{"formula": "Ba2ScPuO6", "sg": "Fm-3m", "xc": "DFT-r2SCAN", "net magnetization [μB/atom]": 0.30}
{"formula": "Sr2TiMoO6", "sg": "C2/m, No. 12", "xc": "r2SCAN+U", "net magnetization [μB/atom]": 0.00}
{"formula": "Nb2CrFe", "sg": "Fm-3m, No. 225", "xc": "DFT-r2SCAN", "net magnetization [μB/atom]": 0.00}
{"formula": "Sc6NiTe2", "sg": "P-62m, No. 189", "xc": "DFT-r2SCAN", "net magnetization [μB/atom]": 0.08}
{"formula": "Li3Mn2US6", "sg": "C2/m, No. 12", "xc": "DFT-r2SCAN", "net magnetization [μB/atom]": 0.00}
{"formula": "V5S8", "sg": "P-1, No. 2", "xc": "DFT-r2SCAN", "net magnetization [μB/atom]": 0.13}
{"formula": "Cu2InF8", "sg": "I422, No. 97", "xc": "DFT-r2SCAN", "net magnetization [μB/atom]": 0.09}
{"formula": "CsCuHgF6", "sg": "Imma, No. 74", "xc": "DFT-r2SCAN", "net magnetization [μB/atom]": 0.00}
{"formula": "V2CrMn3", "sg": "P4/mmm, No. 123", "xc": "DFT-r2SCAN", "net magnetization [μB/atom]": 0.17}
{"formula": "Sc5TiAu4", "sg": "P4/mmm, No. 123", "xc": "DFT-r2SCAN", "net magnetization [μB/atom]": 0.00}
{"formula": "LaAu2O4", "sg": "I4_1/a, No. 88", "xc": "DFT-r2SCAN", "net magnetization [μB/atom]": 0.00}
{"formula": "NbV2Ru3", "sg": "P4/mmm", "xc": "DFT-r2SCAN", "net magnetization [μB/atom]": 0.00}